According to B3LYP-D4/C-PCM with 12 explicit outer waters, the [Ru(C5H7O2)(OH)3(H2O)] species in an aqueous medium (octahedral, triplet, ligand bound by 2 carbonyl O; ligand, in any protonation state: acetylacetonate) has an average ruthenium–carbonyl O bond length of 2.013 Å, an average ruthenium–hydroxide bond distance of 1.959 Å, a mean Ru–O(water) bond distance of 2.057 Å, a total number of HBs donated to the outer solvating waters of 5 and a number of hydrogen bonds donated to the solute by outer-shell water molecules of 6.